Simulation summary

Within r2SCAN on HSE06 geometries, a pair made of substitutional Sn on the Si site and Na at an interstitial site in quartz (SiO₂) (P3₂21, #154) (charge 0, spin 1/2, about C1 symmetry, nucleus: Sn with 4 O at 1.99 to 2.05 Å, part of the defect and with the most spin) is found to have an atomic spin population (Voronoi partitioning) of 0.491 electrons. A pair made of substitutional Al on the Hf site and H at an interstitial site in o-HfO₂ (Pca2₁, #29) (charge -1, spin 1/2, about C1 symmetry, nucleus: Hf with 7 O at 2.05 to 2.44 Å, with the most spin) was studied in DD-PBE0 on HSE06 geometries (remark: this charge is never the stable one; the electron may be partly the host's own), where its atomic spin population (Voronoi partitioning) equals 0.280 electrons.